DFT results

aluminum nitride (AlN), pair made of a substitutional Ti impurity at the Al site and a substitutional Be impurity at the Al site, charge +1, spin 1/2, about Cs symmetry, nucleus: N with 4 Al at 1.89 to 1.90 Å, 2.89 Å from the atom with the most spin, mean of 2 alike; DFT-HSE06; nitrogen-14 hyperfine interaction tensor eigenvalue closest to zero: 1.01 MHz; principal component of A(¹⁴N) with the second-largest magnitude: 1.05 MHz; largest-magnitude principal value of the ¹⁴N hyperfine tensor: 8.45 MHz; core spin-polarisation contribution to the ¹⁴N Fermi contact term: -2.31 MHz
zinc-blende boron nitride, pair made of interstitial H and a substitutional Mg impurity at the B site, charge -1, spin 1/2, about C3v symmetry, nucleus: N with 4 B at 1.56 to 1.57 Å, 3.09 Å from the atom with the most spin; DFT-HSE06 (remark: this charge is never the stable one); nitrogen-14 hyperfine interaction tensor eigenvalue closest to zero: 5.29 MHz; principal component of A(¹⁴N) with the second-largest magnitude: 5.29 MHz; largest-magnitude principal value of the ¹⁴N hyperfine tensor: 5.82 MHz; core spin-polarisation contribution to the ¹⁴N Fermi contact term: 0.11 MHz